Simulation summary

- tetragonal CdMg2O4Zn (No. 115), +1% [001] uniaxial strain: HSE calculated bandgap energy 2.9 eV
- KBr2 (C2/m), +4.5% biaxial strain in the (100) plane, other dimensions held: HSE calculated bandgap energy 3.3 eV